DFT results

compound; system; method; remark; result
a-InGaZnO4; "O atom (bonded to 2 In and 1 Ga; 3.28 Å from the defect) at interstitial H (charge +1; as a hydroxyl; nearest metals Ga at 2.3 Å, In at 2.6 Å, Ga at 2.6 Å, Zn at 2.7 Å and Ga at 2.9 Å)"; HSE06 on r2SCAN geometries; "such values missed their lab check; a learned potential made the glass"; quadrupole coupling C_Q of ¹⁷O 6.35 MHz
a-In-Zn-O (cation ratio In:Zn = 1:1); O atom (bonded to 4 Zn at 1.89 to 2.04 Å), defect-free quenched configuration #4; LAK on r2SCAN geometries; "such values missed their lab check; a learned potential made the glass"; quadrupole coupling C_Q of ¹⁷O -2.41 MHz
a-In–Ga–Zn–O with cation ratio In:Ga:Zn = 1:3:2; O atom (bonded to 1 In, 1 Ga and 1 Zn at 1.82 to 2.16 Å), defect-free quenched configuration #3; HSE06 on r2SCAN geometries; "such values missed their lab check; a learned potential made the glass"; quadrupole coupling C_Q of ¹⁷O 5.00 MHz
a-Ga-Zn-O (cation ratio Ga:Zn = 5:1); "O atom (bonded to 3 Ga; 3.26 Å from the defect) at an O vacancy holding two H (charge 0; as two H on metals; the missing O was bonded to 2 Ga and 2 Zn; nearest metals Zn at 1.8 Å, Ga at 2.0 Å, Ga at 2.1 Å, Zn at 2.3 Å and Ga at 3.3 Å)"; r2SCAN; "such values missed their lab check; a learned potential made the glass"; "quadrupole coupling C_Q of ¹⁷O 5.77 MHz; field-gradient asymmetry η 0.64"
a-In–Ga–Zn–O with cation ratio In:Ga:Zn = 1:2:1; "O atom (bonded to 1 In and 2 Ga; 2.81 Å from the defect) at interstitial H (charge -1; as a hydroxyl; nearest metals Ga at 2.5 Å, Ga at 2.6 Å, Zn at 2.6 Å, In at 2.8 Å and Ga at 2.8 Å)"; r2SCAN; "such values missed their lab check; a learned potential made the glass; it may ionize in a larger cell; metals trap two of the electrons, and in HSE06 such forms are almost never as stable as charge +1"; "quadrupole coupling C_Q of ¹⁷O 5.34 MHz; field-gradient asymmetry η 0.53"
a-Ga-Zn-O (cation ratio Ga:Zn = 1:5); "O atom (bonded to 2 Ga and 2 Zn; 2.63 Å from the defect) at interstitial H (charge -1; as H on metal; nearest metals Ga at 1.6 Å, Zn at 2.0 Å, Zn at 2.8 Å, Zn at 2.9 Å and Zn at 3.1 Å)"; LAK on r2SCAN geometries; "such values missed their lab check; a learned potential made the glass; usually not the lowest form at this charge; includes a lasting rearrangement of the glass"; quadrupole coupling C_Q of ¹⁷O -2.73 MHz
amorphous In-Ga-Zn oxide (In:Ga:Zn = 4:2:3); "O atom (bonded to 3 In and 1 Ga; 3.55 Å from the defect) at an O vacancy (charge +2; the missing O was bonded to 2 In and 1 Zn; nearest metals Zn at 2.0 Å, In at 2.4 Å, In at 2.6 Å, In at 3.1 Å and Zn at 3.1 Å)"; HSE06 on r2SCAN geometries; "such values missed their lab check; a learned potential made the glass; the sign means little, as η is near 1"; quadrupole coupling C_Q of ¹⁷O 1.56 MHz
amorphous In-Ga-Zn oxide (In:Ga:Zn = 3:1:1); "O atom (bonded to 2 In and 2 Zn; 3.58 Å from the defect) at an O vacancy (charge 0; the missing O was bonded to 1 In and 3 Zn; nearest metals In at 1.2 Å, Zn at 2.0 Å, Zn at 2.4 Å, Zn at 2.8 Å and Zn at 3.3 Å)"; r2SCAN; "such values missed their lab check; a learned potential made the glass"; "quadrupole coupling C_Q of ¹⁷O -1.88 MHz; field-gradient asymmetry η 0.41"